Simulation summary

Compound  Space group  Case  Theory  Remark  Substitutional energy [eV]
Bi4SSb2Te8  P-1  substitutional Mg impurity at the Bi site (MgBi) (next to 2 S and 4 Te), substituted fraction x = 1/8  rVV10  -  -0.89
InN5Sc3Y  I4mm  substitutional C impurity at the N site (CN) (next to 2 Sc and 4 Y), substituted fraction x = 1/25  PET-OMat-S+D3(BJ) (machine-learned potential)  -  4.19
AlInMgO4  R3m  substitutional Hg impurity at the Al site (HgAl), substituted fraction x = 1/4  PBEsol  -  8.06
As5GaIn4  Cm  substitutional Hg impurity at the In site (HgIn) (site 4 of 4), substituted fraction x = 1/12  r2SCAN  doubtful  1.52
Au3Cu  P4/mmm  Co substituting for Cu, 1 in 8  LDA  doubtful: it includes the strain energy of another functional's geometry  0.91
Cl6Cs5Rb  P-3m1  substitutional O impurity at the Cl site (OCl) (site 3 of 3), substituted fraction x = 1/18  MACE-MPA-0 (machine-learned potential)  -  2.34
Sn2Si3Ge5  Cm  Ga substituting for Sn (site 1 of 2), 1 in 6  rVV10  doubtful: it includes the strain energy of another functional's geometry  -0.33
Ge2SiSn  R3m  substitutional Ga impurity at the Si site (GaSi), substituted fraction x = 1/7  PBEsol  doubtful: it includes the strain energy of another functional's geometry  -0.26
Ga3PAs2  P3m1  C substituting for P, under +0.5% of biaxial strain in the (0001) plane ({111} on the underlying cubic axes), 1 in 4  MACE-MPA-0 (machine-learned potential)  -  2.86
PbSe  Cmcm  Bi substituting for Se, 1 in 12  LDA  -  1.86
BrIn  Cmcm  substitutional Hg impurity at the In site (HgIn), substituted fraction x = 1/12  PBEsol  doubtful: it includes the strain energy of another functional's geometry  0.53
MoN2W  P3m1  substitutional In impurity at the W site (InW) (site 1 of 2), substituted fraction x = 1/8  RPBE  doubtful: it includes the strain energy of another functional's geometry  3.52